Computed values

[r2SCAN+D3(BJ)] intermetallic MgLa4Ag2Zn (R-3m): V/N = 27.6 Å^3/atom